First-principles data

Cr4Fe5 (No. 139), vanadium substitutional on chromium, substitution level 1/12
functional: PBEsol
electronic density of states near the Fermi level (within about 0.4 eV): 1.005 states/eV per atom
electron spin polarization in an energy window around E_F: 13.34 %
max. atomic spin moment m_s: 2.090 Bohr magnetons

C3HfNb2 (No. 164), tungsten substitutional on niobium, substitution level 1/8
functional: HISS+SOC
electronic density of states near the Fermi level (within about 0.4 eV): 0.224 states/eV per atom

BaCaZn (No. 129), copper substitutional on zinc, substitution level 1/8
functional: vdW-DF2
electronic density of states near the Fermi level (within about 0.4 eV): 1.047 states/eV per atom

LuRh2 Laves phase, ruthenium substitutional on rhodium, substitution level 1/16
functional: r²SCAN
electronic density of states near the Fermi level (within about 0.4 eV): 0.704 states/eV per atom